Relaxed structures from a DFT study of interstitial Au at the perfect 60° dislocation in Si (Fd-3m)

They can include metastable forms and reference structures, such as a clean host or a free molecule. Learned potentials proposed many of the starting structures, and made any amorphous part.

The defect in the dipole's cell (AuSi576, charge +1), relaxed in r2SCAN:
577
Lattice="18.2425 -18.9558 -1.0481 21.6862 18.9558 0.6063 0 0 15.3992" pbc="T T T"
Au 30.011 -1.512 -0.24
Si 23.801 -0.4 -0.185
Si 25.943 0.449 -0.184
Si 17.609 -2.76 -0.063
Si 19.835 -16.2 0.01
Si 22.118 -15.403 0.022
Si 20.034 -6.72 0.049
Si 22.242 -5.925 0.046
Si 15.463 -3.598 0.006
Si 22.06 -3.561 -0.037
Si 24.257 -2.74 -0.022
Si 15.546 -15.39 0.065
Si 15.66 -13.051 0.136
Si 22.274 -13.035 0.071
Si 24.546 -12.273 0.111
Si 17.861 -12.234 0.088
Si 17.891 -9.88 0.107
Si 24.579 -9.881 0.106
Si 20.098 -9.081 0.081
Si 13.493 -6.837 0.145
Si 26.799 -6.661 0.116
Si 15.632 -5.951 0.087
Si 28.626 -3.413 0.085
Si 11.296 -3.183 0.141
Si 13.536 -9.155 0.176
Si 26.832 -9.083 0.164
Si 29.061 -5.797 0.171
Si 11.337 -9.885 0.344
Si 10.893 -0.934 0.33
Si 32.102 -2.498 0.374
Si 9.126 -6.146 0.482
Si 38.821 -0.424 0.513
Si 32.466 -0.176 0.48
Si 34.698 0.505 0.512
Si 6.913 -6.79 0.603
Si 9.142 -3.86 0.587
Si 35.024 2.816 0.736
Si 4.999 -2.748 0.755
Si 30.794 3.838 0.915
Si 33.024 6.764 0.883
Si 5.444 -0.412 0.968
Si 7.716 0.311 1.037
Si 1.168 0.412 0.974
Si 30.807 6.126 1.008
Si 8.405 2.622 1.133
Si 28.597 9.859 1.141
Si 29.073 0.848 1.186
Si 28.649 3.121 1.337
Si 10.842 3.295 1.341
Si 10.84 5.75 1.294
Si 26.44 6.799 1.333
Si 13.087 9.068 1.312
Si 26.401 9.121 1.304
Si 24.308 13.062 1.348
Si 17.673 5.915 1.432
Si 24.291 5.934 1.396
Si 13.092 6.641 1.358
Si 19.885 6.71 1.431
Si 19.838 9.073 1.4
Si 15.346 9.862 1.374
Si 22.049 9.875 1.376
Si 22.102 12.234 1.395
Si 15.404 12.256 1.374
Si 17.679 13.019 1.413
Si 24.469 15.414 1.418
Si 15.616 2.729 1.494
Si 22.298 2.749 1.541
Si 17.823 3.549 1.514
Si 24.448 3.583 1.478
Si 17.87 15.385 1.465
Si 20.149 16.189 1.476
Si 13.968 -0.456 1.674
Si 20.52 -0.411 1.726
Si 16.105 0.391 1.662
Si 22.697 0.407 1.734
Si 27.148 -0.294 1.774
Si 18.777 -15.396 1.95
Si 18.731 -3.568 1.88
Si 14.366 -2.807 1.926
Si 20.909 -2.759 1.87
Si 16.545 -16.23 1.976
Si 18.935 -13.036 2.004
Si 21.171 -12.239 1.998
Si 21.21 -9.872 2.007
Si 16.793 -9.095 2.038
Si 23.445 -9.086 2.023
Si 16.728 -6.743 2.013
Si 23.393 -6.709 1.985
Si 18.91 -5.927 1.968
Si 25.623 -5.892 2.026
Si 12.359 -3.911 2.045
Si 25.425 -3.515 1.969
Si 14.584 -12.256 2.071
Si 14.61 -9.922 2.098
Si 27.969 -9.915 2.109
Si 30.221 -6.605 2.136
Si 12.431 -6.193 2.123
Si 27.63 -2.627 2.054
Si 32.525 -5.887 2.244
Si 10.234 -9.167 2.307
Si 31.235 0.725 2.281
Si 10.227 -6.867 2.367
Si 32.738 -3.51 2.371
Si 35.064 -2.755 2.369
Si 8.126 -2.953 2.546
Si 35.553 -0.418 2.456
Si 37.815 0.387 2.465
Si 5.867 -5.969 2.551
Si 5.942 -3.642 2.648
Si 33.979 3.629 2.681
Si 10.846 -0.901 2.774
Si 31.772 2.954 2.779
Si 34.063 5.955 2.782
Si 2.207 -0.4 2.9
Si 4.492 0.404 2.938
Si 8.569 -0.671 2.958
Si 4.962 2.743 2.995
Si 29.714 6.823 2.982
Si 29.696 9.126 3.039
Si 7.305 3.467 3.06
Si 7.42 5.859 3.093
Si 27.553 6.028 3.237
Si 9.708 6.604 3.196
Si 11.959 9.912 3.215
Si 25.312 9.924 3.224
Si 12.146 2.628 3.321
Si 14.283 5.882 3.304
Si 16.518 6.694 3.344
Si 23.187 6.726 3.319
Si 16.484 9.074 3.309
Si 23.137 9.079 3.294
Si 18.723 9.859 3.325
Si 18.782 12.227 3.337
Si 25.349 12.252 3.258
Si 21.023 13.027 3.331
Si 25.545 2.797 3.422
Si 14.391 3.499 3.383
Si 21.167 3.56 3.447
Si 27.645 3.697 3.366
Si 21.003 5.917 3.362
Si 21.212 15.387 3.392
Si 23.452 16.217 3.373
Si 12.683 0.309 3.502
Si 18.984 2.751 3.461
Si 17.209 -0.42 3.63
Si 19.372 0.405 3.623
Si 23.897 -0.389 3.686
Si 26.064 0.491 3.698
Si 22.056 -3.558 3.825
Si 17.617 -2.764 3.796
Si 19.839 -16.195 3.864
Si 15.483 -15.427 3.906
Si 22.117 -15.393 3.873
Si 22.275 -13.027 3.921
Si 17.845 -12.25 3.937
Si 20.094 -9.086 3.931
Si 20.034 -6.722 3.898
Si 15.632 -5.955 3.943
Si 22.243 -5.923 3.898
Si 15.474 -3.601 3.852
Si 11.218 -3.002 3.854
Si 24.254 -2.739 3.862
Si 15.636 -13.074 3.976
Si 24.547 -12.265 3.959
Si 17.884 -9.89 3.956
Si 24.587 -9.873 3.956
Si 26.842 -9.074 4.014
Si 26.823 -6.65 3.969
Si 29.075 -5.763 4.032
Si 29.057 -3.32 3.967
Si 13.541 -9.182 4.056
Si 13.507 -6.873 4.05
Si 11.336 -9.903 4.2
Si 31.504 -2.624 4.196
Si 32.095 -0.298 4.222
Si 9.135 -6.101 4.319
Si 34.435 0.419 4.334
Si 6.923 -6.762 4.445
Si 9.135 -3.802 4.41
Si 38.839 -0.429 4.378
Si 5.025 -2.751 4.622
Si 34.942 2.743 4.571
Si 33.017 6.746 4.742
Si 1.16 0.419 4.822
Si 30.805 3.788 4.782
Si 5.547 -0.425 4.859
Si 30.803 6.085 4.869
Si 7.888 0.29 4.975
Si 8.438 2.627 4.994
Si 28.599 9.885 4.986
Si 10.846 5.754 5.149
Si 26.426 6.843 5.127
Si 26.397 9.155 5.124
Si 10.857 3.303 5.199
Si 24.293 5.942 5.24
Si 13.095 6.643 5.208
Si 13.086 9.07 5.163
Si 15.345 9.862 5.226
Si 22.05 9.875 5.227
Si 22.104 12.235 5.248
Si 15.397 12.253 5.228
Si 24.315 13.056 5.21
Si 15.604 2.73 5.341
Si 28.721 2.972 5.322
Si 24.439 3.589 5.333
Si 17.669 5.912 5.284
Si 19.883 6.708 5.284
Si 19.837 9.072 5.252
Si 17.675 13.017 5.263
Si 17.883 15.382 5.335
Si 24.486 15.412 5.283
Si 20.155 16.186 5.333
Si 22.291 2.756 5.386
Si 17.818 3.545 5.364
Si 13.834 -0.5 5.496
Si 15.998 0.381 5.496
Si 20.533 -0.411 5.559
Si 22.695 0.414 5.553
Si 18.732 -3.572 5.738
Si 20.908 -2.759 5.727
Si 27.238 -0.319 5.68
Si 16.52 -16.232 5.815
Si 18.762 -15.401 5.797
Si 21.167 -12.24 5.849
Si 23.402 -6.705 5.835
Si 18.916 -5.93 5.819
Si 12.283 -3.741 5.808
Si 25.519 -3.508 5.791
Si 14.365 -2.809 5.762
Si 18.928 -13.041 5.854
Si 14.596 -12.276 5.926
Si 21.211 -9.872 5.857
Si 16.796 -9.096 5.889
Si 23.449 -9.084 5.872
Si 16.735 -6.742 5.864
Si 12.382 -6.065 5.939
Si 25.637 -5.889 5.874
Si 27.773 -2.638 5.851
Si 14.626 -9.951 5.957
Si 27.971 -9.912 5.959
Si 30.225 -6.609 5.983
Si 10.237 -9.146 6.148
Si 32.516 -5.867 6.089
Si 32.64 -3.477 6.128
Si 10.217 -6.844 6.207
Si 34.997 -2.752 6.189
Si 31.377 0.655 6.23
Si 35.483 -0.418 6.253
Si 37.771 0.387 6.289
Si 5.886 -5.965 6.408
Si 8.191 -2.953 6.419
Si 29.095 0.871 6.403
Si 5.991 -3.634 6.512
Si 34.006 3.625 6.54
Si 31.82 2.935 6.641
Si 34.076 5.95 6.634
Si 2.19 -0.398 6.733
Si 4.455 0.416 6.748
Si 4.962 2.748 6.838
Si 29.707 6.846 6.819
Si 8.775 -0.728 6.914
Si 7.306 3.482 6.901
Si 7.42 5.869 6.938
Si 29.7 9.145 6.879
Si 9.708 6.61 7.045
Si 27.573 3.883 7.128
Si 27.503 6.166 7.056
Si 23.143 9.082 7.144
Si 11.959 9.912 7.069
Si 25.33 9.9 7.084
Si 25.368 12.238 7.114
Si 12.149 2.597 7.18
Si 14.387 3.489 7.236
Si 14.279 5.875 7.156
Si 21.01 5.917 7.213
Si 16.514 6.69 7.195
Si 23.195 6.73 7.168
Si 16.48 9.07 7.16
Si 18.719 9.857 7.176
Si 18.776 12.224 7.187
Si 21.017 13.023 7.182
Si 21.206 15.382 7.246
Si 23.439 16.22 7.218
Si 18.985 2.752 7.31
Si 25.556 2.793 7.254
Si 21.169 3.558 7.299
Si 17.204 -0.415 7.443
Si 12.748 0.282 7.426
Si 23.81 -0.4 7.515
Si 19.378 0.405 7.451
Si 25.951 0.443 7.507
Si 17.597 -2.759 7.635
Si 19.834 -16.201 7.71
Si 22.117 -15.401 7.722
Si 20.036 -6.723 7.749
Si 22.246 -5.924 7.746
Si 15.454 -3.598 7.705
Si 22.086 -3.56 7.662
Si 24.296 -2.738 7.679
Si 15.491 -15.432 7.766
Si 15.639 -13.081 7.835
Si 22.276 -13.033 7.771
Si 24.549 -12.268 7.81
Si 17.844 -12.25 7.789
Si 17.885 -9.891 7.806
Si 24.59 -9.873 7.806
Si 20.095 -9.085 7.781
Si 13.492 -6.836 7.844
Si 26.834 -6.645 7.818
Si 15.63 -5.95 7.786
Si 29.086 -3.301 7.835
Si 11.296 -3.182 7.841
Si 13.536 -9.153 7.875
Si 26.845 -9.071 7.865
Si 29.088 -5.753 7.882
Si 11.338 -9.883 8.043
Si 10.894 -0.934 8.031
Si 31.537 -2.631 8.055
Si 32.24 -0.326 8.148
Si 9.126 -6.144 8.182
Si 38.814 -0.425 8.212
Si 34.516 0.399 8.216
Si 6.914 -6.791 8.306
Si 9.143 -3.859 8.287
Si 34.959 2.733 8.429
Si 5.007 -2.75 8.454
Si 30.796 3.839 8.599
Si 33.025 6.768 8.581
Si 5.45 -0.414 8.667
Si 7.721 0.311 8.736
Si 1.163 0.411 8.673
Si 30.811 6.124 8.703
Si 8.407 2.622 8.832
Si 28.597 9.858 8.844
Si 29.045 0.904 8.851
Si 28.642 3.153 9.03
Si 10.842 3.295 9.041
Si 10.841 5.748 8.994
Si 26.436 6.809 9.034
Si 13.085 9.066 9.012
Si 26.399 9.127 9.008
Si 24.311 13.059 9.047
Si 17.673 5.915 9.132
Si 24.291 5.936 9.093
Si 13.092 6.64 9.058
Si 19.885 6.71 9.13
Si 19.838 9.072 9.099
Si 15.342 9.867 9.073
Si 22.05 9.873 9.075
Si 22.104 12.231 9.093
Si 15.391 12.263 9.072
Si 17.668 13.023 9.112
Si 24.48 15.41 9.115
Si 15.615 2.73 9.194
Si 22.298 2.751 9.238
Si 17.822 3.55 9.214
Si 24.449 3.585 9.169
Si 17.84 15.39 9.162
Si 20.131 16.189 9.174
Si 13.967 -0.455 9.374
Si 20.518 -0.41 9.421
Si 16.103 0.392 9.362
Si 22.694 0.409 9.425
Si 20.899 -2.76 9.55
Si 27.175 -0.292 9.454
Si 18.768 -15.398 9.645
Si 18.724 -3.57 9.569
Si 25.521 -3.498 9.635
Si 14.363 -2.806 9.627
Si 16.532 -16.236 9.669
Si 18.932 -13.038 9.702
Si 21.17 -12.237 9.696
Si 21.214 -9.87 9.705
Si 16.789 -9.099 9.736
Si 23.451 -9.08 9.72
Si 16.725 -6.747 9.711
Si 23.406 -6.701 9.681
Si 18.906 -5.929 9.664
Si 25.639 -5.882 9.716
Si 12.356 -3.912 9.747
Si 27.769 -2.607 9.695
Si 14.577 -12.263 9.768
Si 14.607 -9.928 9.795
Si 27.971 -9.917 9.808
Si 30.225 -6.614 9.831
Si 12.43 -6.194 9.822
Si 32.517 -5.875 9.947
Si 10.233 -9.167 10.006
Si 32.64 -3.488 9.991
Si 35 -2.758 10.048
Si 31.174 0.706 9.967
Si 10.226 -6.867 10.067
Si 35.522 -0.429 10.133
Si 8.128 -2.953 10.248
Si 37.79 0.382 10.153
Si 5.867 -5.969 10.252
Si 5.945 -3.642 10.349
Si 33.964 3.614 10.37
Si 10.847 -0.901 10.476
Si 31.763 2.927 10.458
Si 34.057 5.943 10.475
Si 2.213 -0.401 10.593
Si 4.496 0.405 10.634
Si 8.571 -0.671 10.658
Si 4.965 2.743 10.692
Si 29.716 6.814 10.68
Si 29.698 9.12 10.74
Si 7.307 3.467 10.758
Si 7.422 5.859 10.791
Si 27.55 6.04 10.941
Si 9.709 6.603 10.895
Si 11.959 9.907 10.918
Si 25.311 9.925 10.928
Si 12.146 2.628 11.021
Si 14.283 5.882 11.004
Si 16.518 6.695 11.043
Si 23.187 6.725 11.018
Si 16.483 9.075 11.006
Si 23.137 9.078 10.994
Si 18.723 9.858 11.023
Si 18.781 12.226 11.03
Si 25.349 12.252 10.96
Si 21.023 13.025 11.027
Si 25.543 2.801 11.112
Si 14.391 3.499 11.083
Si 21.166 3.559 11.144
Si 27.639 3.711 11.057
Si 21.003 5.917 11.062
Si 21.221 15.384 11.075
Si 23.459 16.216 11.064
Si 12.684 0.309 11.203
Si 18.983 2.751 11.16
Si 17.209 -0.421 11.328
Si 19.371 0.404 11.32
Si 23.893 -0.386 11.372
Si 26.06 0.496 11.368
Si 15.473 -3.603 11.55
Si 22.045 -3.561 11.49
Si 17.617 -2.765 11.49
Si 24.24 -2.74 11.49
Si 19.84 -16.195 11.555
Si 15.48 -15.428 11.602
Si 22.118 -15.393 11.568
Si 22.276 -13.027 11.618
Si 17.843 -12.252 11.635
Si 20.092 -9.088 11.627
Si 20.031 -6.724 11.593
Si 15.63 -5.958 11.641
Si 22.24 -5.925 11.588
Si 11.218 -3.002 11.556
Si 15.633 -13.075 11.672
Si 24.547 -12.265 11.656
Si 17.882 -9.892 11.653
Si 24.587 -9.873 11.653
Si 26.842 -9.074 11.712
Si 13.505 -6.877 11.749
Si 26.823 -6.651 11.663
Si 29.075 -5.762 11.723
Si 29.05 -3.318 11.685
Si 13.538 -9.188 11.754
Si 11.331 -9.911 11.898
Si 31.513 -2.627 11.91
Si 32.092 -0.299 11.904
Si 9.135 -6.101 12.02
Si 34.434 0.418 12.021
Si 6.923 -6.764 12.146
Si 9.135 -3.802 12.112
Si 38.845 -0.43 12.053
Si 5.024 -2.75 12.321
Si 34.937 2.741 12.261
Si 33.012 6.735 12.437
Si 1.164 0.419 12.51
Si 30.812 3.757 12.472
Si 5.547 -0.425 12.558
Si 30.799 6.066 12.569
Si 7.888 0.29 12.675
Si 8.438 2.628 12.693
Si 28.6 9.883 12.686
Si 10.847 5.754 12.849
Si 26.426 6.842 12.834
Si 26.396 9.155 12.83
Si 10.857 3.303 12.9
Si 24.292 5.941 12.94
Si 13.096 6.643 12.91
Si 13.088 9.069 12.863
Si 15.347 9.862 12.923
Si 22.05 9.875 12.926
Si 22.104 12.235 12.945
Si 15.401 12.254 12.919
Si 24.314 13.058 12.909
Si 15.605 2.728 13.041
Si 28.719 2.972 13.01
Si 24.438 3.588 13.028
Si 17.67 5.911 12.983
Si 19.883 6.707 12.983
Si 19.837 9.071 12.95
Si 17.68 13.016 12.959
Si 17.898 15.379 12.981
Si 24.485 15.413 12.98
Si 20.166 16.185 13.008
Si 22.29 2.755 13.083
Si 17.819 3.544 13.064
Si 13.835 -0.501 13.196
Si 16 0.379 13.196
Si 22.695 0.413 13.247
Si 20.532 -0.412 13.255
Si 18.735 -3.572 13.429
Si 25.382 -3.536 13.439
Si 20.913 -2.76 13.41
Si 27.192 -0.316 13.363
Si 16.534 -16.225 13.506
Si 18.772 -15.4 13.491
Si 21.168 -12.243 13.546
Si 23.384 -6.718 13.53
Si 18.916 -5.93 13.516
Si 12.286 -3.743 13.509
Si 14.368 -2.811 13.463
Si 27.581 -2.671 13.456
Si 18.931 -13.04 13.55
Si 14.596 -12.276 13.624
Si 21.205 -9.877 13.554
Si 16.796 -9.096 13.586
Si 23.441 -9.094 13.569
Si 16.735 -6.742 13.561
Si 12.382 -6.068 13.638
Si 25.611 -5.906 13.559
Si 14.624 -9.951 13.655
Si 27.971 -9.908 13.658
Si 30.23 -6.599 13.67
Si 10.237 -9.152 13.846
Si 32.535 -5.873 13.792
Si 32.773 -3.49 13.763
Si 10.217 -6.848 13.906
Si 35.091 -2.752 13.861
Si 35.528 -0.407 13.926
Si 31.417 0.65 13.928
Si 37.804 0.39 13.974
Si 5.884 -5.963 14.107
Si 8.188 -2.953 14.12
Si 29.09 0.837 14.117
Si 5.987 -3.633 14.212
Si 34.013 3.625 14.237
Si 34.072 5.952 14.332
Si 2.186 -0.396 14.427
Si 4.452 0.417 14.446
Si 31.817 2.951 14.358
Si 4.961 2.749 14.535
Si 29.707 6.837 14.518
Si 8.773 -0.728 14.615
Si 7.305 3.483 14.599
Si 7.42 5.87 14.636
Si 29.699 9.14 14.578
Si 9.708 6.612 14.744
Si 27.578 3.853 14.837
Si 27.508 6.146 14.756
Si 23.142 9.081 14.845
Si 11.963 9.916 14.768
Si 25.328 9.902 14.786
Si 25.366 12.24 14.815
Si 12.149 2.596 14.88
Si 14.388 3.488 14.936
Si 14.28 5.874 14.856
Si 21.01 5.916 14.913
Si 16.515 6.69 14.894
Si 23.195 6.729 14.869
Si 16.481 9.07 14.857
Si 18.72 9.857 14.874
Si 18.78 12.224 14.883
Si 21.019 13.024 14.879
Si 21.203 15.383 14.935
Si 23.436 16.222 14.913
Si 18.986 2.75 15.01
Si 25.545 2.793 14.956
Si 21.171 3.556 14.999
Si 17.207 -0.417 15.144
Si 12.748 0.281 15.125
Si 19.382 0.402 15.152
